Computed values

a mean-field microkinetic model on optB88-vdW//rev-vdW-DF2 (worse than guessing on published processes) run on thermal ALD of Ru on Ru(0001) from RuCl4, then CH3CH2I, then H2, doses: 10 Pa for 2 s then 100 Pa for 10 s then 100 Pa for 10 s, with 5 s purges (remark: this model missed its lab check; no growth of Ru; that may be false, as this functional puts deposition too far uphill) finished: net Ru growth per cycle (100 °C) = 0.00 atoms/nm²